Nb3Ti5C4 (Cm); HSEsol; average DOS within approximately ±0.4 eV of the Fermi level 0.434 states/eV per atom
CaAuGa, (100) film, about 8 Å thick (on the ordered crystal's own axes), with Y for the outermost Ca; PBEsol; average DOS within approximately ±0.2 eV of the Fermi level 0.626 states/eV per atom
Ga4SrO7 (C2/c); MACE-MPA-0+D3(BJ) (machine-learned potential); heat of formation -2.30 eV atom⁻¹
(11-20) Zn3BeS2Se2 surface (R3m), slab thickness = 9.5 Å; r2SCAN; specific surface energy 0.47 J m⁻²
InHgCl (I4/mmm), Zn on the In site (Zn_In), 1 in every 10 substituted; MACE-MPA-0 (machine-learned potential) (remark: doubtful: it includes the strain energy of another functional's geometry); substitution energy 0.98 eV
Ga2In5P3As4 (Cm), neutral In-site vacancy (V_In) (site 2 of 5), vs. pure elements, 42 atoms/cell; PBEsol; formation energy 2.96 eV
GaAuMg2Sr (I4mm), neutral Ga-site vacancy (V_Ga), calculated in a cell of 25 atoms; HSE06; average DOS within approximately ±0.4 eV of the Fermi level 0.446 states/eV per atom
TaHf2ScC4 (P2/m), neutral Hf-site vacancy (V_Hf) (site 1 of 2), calculated in a cell of 32 atoms; HSE06; average DOS within approximately ±0.4 eV of the Fermi level 0.209 states/eV per atom
YNiAl5 (P4/mmm); r2SCAN; average DOS within approximately ±0.4 eV of the Fermi level 0.300 states/eV per atom
Au5Cr3 (Cmmm), Mo on the Cr site (Mo_Cr) (next to 8 Au and 4 Cr), 1 in every 12 substituted; r2SCAN (remark: not the ground state; doubtful); substitution energy 0.64 eV
Ca2Ir3PtSi4 (C222), Ga substituting for Si (site 2 of 3), 1 in 12; r2SCAN; average DOS within approximately ±0.4 eV of the Fermi level 0.444 states/eV per atom
SrCO3 (strontium carbonate) (Imm2), neutral O-site vacancy (V_O) (3-fold site), vs. pure elements, 30 atoms/cell; N12 (remark: doubtful: it includes the strain energy of another functional's geometry); formation energy 4.82 eV
In2Au (Fm-3m), Cr on the Au site (Cr_Au), 1 in every 8 substituted; HSE06; average DOS within approximately ±0.4 eV of the Fermi level 0.295 states/eV per atom; spin polarization around the Fermi energy -4.54 %; total magnetic moment per cell 4.505 μB; maximum spin magnetic moment on a single atom 4.144 μB
Heusler InAu2Th; PBEsol; heat of formation -0.65 eV atom⁻¹
Sn2Pb5Se7 (C2/m), I on the Se site (I_Se) (site 4 of 4), 1 in every 14 substituted; r2SCAN (remark: doubtful); substitution energy 0.62 eV
AgPdCaSi2, film, in (100) orientation,, roughly 10 Å in thickness, outermost Ag sites occupied by Au; PBEsol; nearest-neighbor distance averaged over all atoms 2.545 Å; thickness t measured between outermost atomic centres 8.864 Å; nearest-neighbour distance from a substitution site to the rest of the slab 2.424 Å
(110) MoW2ZrN2 surface (P4mm), slab thickness = 4.3 Å; HSE06; computed bandgap 0.00 eV
ZnMg4Ca2, film, in (0001) orientation,, around 15 Å in thickness, indices relative to the ordered structure's axes, outermost Mg exchanged for Cd; r2SCAN; workfunction 4.05 eV
(100) Zn2Pt2Ba surface (I4/mmm), slab thickness = 4.3 Å; HSE06 (remark: doubtful: it includes the strain energy of another functional's geometry); specific surface energy 0.89 J m⁻²
ZnMg2O3 (Cmmm), neutral O-site vacancy (V_O) (site 2 of 4), calculated in a cell of 48 atoms; evGW0@PBEsol; computed maximum bandgap in the neighbourhood of the Fermi energy 3.699 eV; computed gap between the highest occupied and lowest unoccupied levels 3.699 eV
Zn3NbZr4 (P4/mmm); HSE06; average DOS within approximately ±0.4 eV of the Fermi level 0.674 states/eV per atom
SnAl2Te (I-42d), neutral Al-on-Te antisite defect (Al_Te), calculated in a cell of 32 atoms; r2SCAN (remark: doubtful: the moment doesn't fit the electron count, so bands are partly filled on this k-mesh); total magnetic moment per cell 1.239 μB; maximum spin magnetic moment on a single atom 0.069 μB
SnFeLaSrO6 (Pc); HISS (remark: not the ground state); computed maximum bandgap in the neighbourhood of the Fermi energy 4.172 eV; computed gap between the highest occupied and lowest unoccupied levels 4.172 eV; maximum spin magnetic moment on a single atom 4.247 μB
Zr4NiCu (P4/mcc); PET-OMat-S (machine-learned potential); mean atomic volume 18.8 Å³/atom
Ti4MoN4 (I4/m), (001) surface, 8.4 Å film; r2SCAN; specific surface energy 1.75 J m⁻²
(100) HfScMg surface (P4/nmm), slab thickness = 11.1 Å; r2SCAN; workfunction 3.24 eV
Pd4Sr2PAs3 (P-4m2), Si on the As site (Si_As) (5-fold site), 1 in every 12 substituted; vdW-DF2; average DOS within approximately ±0.4 eV of the Fermi level 0.535 states/eV per atom
Sr4Mg3Al (P4/mmm); PBEsol; bulk modulus B0 23 GPa
In2AgSc3 (P-3m1); PBEsol (remark: without LO-TO splitting); maximum zone-center phonon frequency (no LO-TO splitting) 219 cm^-1
Hf4CN (I41md); r2SCAN; mean atomic volume 15.8 Å³/atom
InAu12Mg3 (P4/mmm), neutral Mg-site vacancy (V_Mg) (site 2 of 2), vs. pure elements, 32 atoms/cell; r2SCAN; formation energy 1.77 eV
HfS2 (hafnium disulfide), Se on the S site (Se_S) in a sheet, 1 in every 24 substituted; SCAN; valence band maximum below the vacuum level 6.68 eV